Computed values

HCHO adsorbed on the Ir(111) surface with 1.9 preadsorbed EtCp ligands per nm², 1.61 nm² cell; rev-vdW-DF2; shortest bond from adsorbate C to surface Ir: 2.10 Å; shortest bond from adsorbate O to surface Ir: 2.22 Å; C-H bond length within the adsorbate: 1.10 Å; C-O bond length within the adsorbate: 1.42 Å